Calculated properties

With DFT-LDA, we obtain for CaCd$_{2}$ZnSe$_{4}$ (calcium cadmium zinc selenide) [R3m, rhombohedral] a lowest optical phonon at the zone centre (negative if imaginary) of 12.35 cm⁻¹. Calculations on PtCu$_{2}$Al intermetallic [F-43m, cubic] with HSE06 hybrid DFT yield a lowest optical phonon at the zone centre (negative if imaginary) of 128.4 cm⁻¹. Calculations on Y$_{3}$Tl$_{3}$S$_{3}$TeSe$_{2}$ [Cm, monoclinic] with MACE-MPA-0 (machine-learned potential) yield a volume of 29.4 Å³/atom. With DFT (PBEsol), we obtain for Cs$_{2}$BiOF$_{5}$ [I4mm, tetragonal] (remark: without LO-TO splitting) a top optical phonon of 671 cm-1. With HSE06 hybrid DFT, we obtain for BaAgAu$_{2}$Ga intermetallic [I-4m2, tetragonal] an energy of formation of -0.44 eV/atom. With r2SCAN meta-GGA, we obtain for LiPbP (lithium lead phosphide) [P4/nmm, tetragonal] a mean electron mass of 0.19 m_e. With SG4, we obtain for Ag2CdGeSeTe3 [Cm] (+2% uniaxial strain along [100]) a lowest optical phonon at the zone centre (negative if imaginary) of 23.97 cm⁻¹. Calculations on Mg$_{3}$GeO [Imma, orthorhombic] with rev-vdW-DF2 (remark: doubtful: it includes the strain energy of another functional's geometry) yield an energy of formation of -1.19 eV/atom. Calculations on CrRh$_{2}$Sn intermetallic [I4/mmm, tetragonal] (+2% uniaxial strain along [110]) with DFT-LDA yield a net moment of 0.00 μB/atom. Calculations on Mg$_{2}$SnZnO$_{4}$ (magnesium tin zinc oxide) [Pmm2, orthorhombic] with r2SCAN meta-GGA yield a calculated band gap of 1.24 eV. With DFT-LDA, we obtain for Fe3CoNi [Cmcm] a net moment of 1.82 μB/atom. Calculations on In$_{4}$NPAs$_{2}$ [P-42m, tetragonal] with HSE06 hybrid DFT yield a volume of 24.0 Å³/atom. Calculations on AlSiS [R-3m, rhombohedral] (+1.5% biaxial strain in the (0001) plane) with r2SCAN+D3(BJ) yield a calculated band gap of 1.45 eV. Calculations on rutile vanadium dioxide (+1.5% biaxial strain in the (110) plane) with r2SCAN meta-GGA yield a net moment of 0.33 μB/atom. With DFT (PBEsol), we obtain for L12 HfPt3 [Pm-3m] (-1.5% biaxial strain in the (001) plane) a calculated band gap of 0.00 eV. With vdW-DF2, we obtain for NiNbP$_{2}$ (nickel niobium phosphide) [P6$_{3}$/mmc, hexagonal] a calculated band gap of 0.00 eV. With MACE-MPA-0 (machine-learned potential), we obtain for MgZnTiSnO$_{6}$ [R3, rhombohedral] a bulk modulus of 121 GPa. Calculations on CsCl-type iron monosilicide with rev-vdW-DF2 yield a density of states within about 0.2 eV of the Fermi level of 0.374 states/eV per atom and a mean Fermi velocity of 1.699 10⁵ m/s. With SevenNet-0 (machine-learned potential), we obtain for CuAu$_{2}$AgIn intermetallic [P3m1, trigonal] a lowest optical phonon at the zone centre (negative if imaginary) of 34.99 cm⁻¹. Calculations on ordered AlAs$_{0.2}$Sb$_{0.8}$ [R3m, rhombohedral] with DFT (PBEsol) yield a lowest optical phonon at the zone centre (negative if imaginary) of 37.46 cm⁻¹. With HSE06 hybrid DFT, we obtain for CsZnP (cesium zinc phosphide) [P6$_{3}$/mmc, hexagonal] (remark: without LO-TO splitting) a top optical phonon of 306 cm-1. With rev-vdW-DF2, we obtain for CsNaLiTaS$_{4}$ [I-4, tetragonal] (at 4 GPa) a calculated band gap of 2.49 eV. With N12, we obtain for Ga$_{2}$AlNP$_{2}$ [Imm2, orthorhombic] a longitudinal speed of sound in a polycrystal of 6.849 km/s, a transverse speed of sound in a polycrystal of 3.876 km/s and an elastic Debye temperature of 506.6 K. Calculations on ilmenite-type zinc metastannate (+2.4% uniaxial strain along [0001]) with rigid-ion Morse (force field) yield an energy relative to the unstrained cell of 3.941 meV/atom and a uniaxial stress, positive in tension of 4.643 GPa.